Computed values

Calculations on triclinic OSe₃Te (space group No. 1) with r²SCAN+rVV10 (remark: no self-trapped carrier was found) yield a hole self-trapping energy of 0.00 eV.
Calculations on tetragonal Be₅Se₂Te₃(118) surface (space group No. 119) with r²SCAN+rVV10 yield a surface energy of 0.69 J/m^2.
Calculations on hexagonal HScSn (space group No. 187) with RPA on RPBE's orbitals, for r²SCAN's lowest face yield an E_surf (RPA) of 0.97 J/m^2.
With r²SCAN, we obtain for GeS2 (space group I-42d) a bulk modulus K of 24 GPa. Experimentally, GeS2 (amorphous) has a bulk modulus of 13.5 GPa.
Calculations on triclinic CrLiMo₂O₈(001) surface (space group No. 2) with r²SCAN+U yield a surface energy of 0.49 J/m^2.
With the study of adsorption in HSE06+D4 (starting from r²SCAN's structures), we obtain for orthorhombic Pd₆Se(110) surface (space group No. 62) a C* adsorption energy ΔE_ads (hybrid DFT, HSE06+D4) of 1.19 eV.
Calculations on monoclinic La₅Mo₂O₁₂ (space group No. 12) with r²SCAN+rVV10 yield a volume per atom of 15.2 Å³/atom.
Calculations on tetragonal O₂Sm₂Te (space group No. 139) with HSE (remark: 4f levels left out) yield a calculated Eg of 2.06 eV.
With HSE, we obtain for trigonal Ba₃Bi₂MgO₉ (space group No. 164) a calculated direct band gap of 0.84 eV.
With r²SCAN, we obtain for tetragonal Al₂NbRh₃ (space group No. 123) a volume per atom of 14.0 Å³/atom.
Calculations on Cu23Ag17 (space group P1) with revTPSS yield a magnetic moment per atom of 0.00 μB/atom.
With the study of doping limits (r²SCAN, against HSE06's band edges), we obtain for tetragonal Ag₂GaInTe₄ (space group No. 82) an n-type pinning energy below the CBM of 0.135 eV and a p-type Fermi level limit above Ev of -0.15 eV.
Calculations on Sr6CaHf(BO4)(BO3)5 (space group P1) (no spin) with r²SCAN yield a calculated direct band gap of 5.05 eV.
With r²SCAN, we obtain for triclinic Hf₇O₄₈RhTi₁₆ (space group No. 1) (remark: the magnetic order is undecided) a maximum local magnetic moment of 0.53 μ_B, a magnetization of 0.01 T and a lowest energy among non-FM spin configurations, referenced to FM of 0.0 meV per magnetic atom.
Calculations on Ca6Zn23 (space group Fm-3m) with r²SCAN+rVV10 yield an elongation of the equilibrium crystal habit of 1, an equilibrium morphology flatness of 1, a Wulff area ratio A_{hkl}/A_total for the dominant form of 36 %, a mean specific surface energy of the Wulff polyhedron of 1.155 J/m^2, an energy of formation of a 5 nm nanocrystal of -0.095 eV/atom and a Wadell sphericity of the Wulff polyhedron of 0.98.
With r²SCAN, we obtain for orthorhombic CdS₅Zn₄ (space group No. 36) a volume per atom of 20.6 Å³/atom.